Simulation summary

TiHf2Pb3O9 (P3m1, #156), neutral titanium on the lead site (site 1 of 3), 30-atom cell, μi = μi(pure element) / hybrid DFT (HSE06) (remark: doubtful: it includes the strain energy of another functional's geometry) / formation energy E_f -1.22 eV
Ag3Na2KP2 (R-3m, #166), neutral sodium on the potassium site, 32-atom cell, μi = μi(pure element) / DFT-LDA / formation energy E_f 0.52 eV
Au2BaO2 (I4_1/amd, #141), neutral oxygen vacancy, 30-atom cell, μi = μi(pure element) / SevenNet-l3i5 (machine-learned potential) / formation energy E_f 1.94 eV
AgNbTaS4, neutral niobium vacancy in a sheet, 28-atom cell, μi = μi(pure element) / hybrid DFT (HSE06) (remark: doubtful: it includes the strain energy of another functional's geometry) / formation energy E_f 5.30 eV